compound  case  functional  remark  result
a-SiO<sub>2</sub> (1.4 free OH nm⁻²)  etch step (*O)SiF3 + HF(g) + H2O(g) → *OH + H2O(g) + SiF4(g) (HF breaking the last Si-O back bond, with H2O as the proton's relay; once the site has reacted with 2 HF), Si site with initial Si-F bond lengths of 1.56, 1.57 and 1.58 Å and Si-O of 1.59 Å, cleavage of the 1.59 Å bond, 1.45 nm² surface cell  r2SCAN+rVV10  this method missed its lab check on barriers; a higher saddle may lie on the way; one patch of a glass that a learned potential made; one site of one small amorphous model; the saddle covers only a later part of the step; the surface is metastable, as it has a lower form  barrier height relative to the separated reactants -0.78 eV
bare Ru(0001)  reaction [C2H5O]* + Hf(OtBu)4 → OtBu* + [C2H5O]Hf(OtBu)3 (Hf(OtBu)4 = tetrakis(tert-butoxo)hafnium) at a full inhibitor layer of ethanol (bound by EtOH → C2H5O* + ½ H2; 5.7 per nm²), 1.57 nm² cell  r2SCAN+rVV10  not checked against measurements; from a constrained structure, not a true saddle  TS energy relative to separated reactants 3.11 eV; activation energy from the adsorbed state 3.98 eV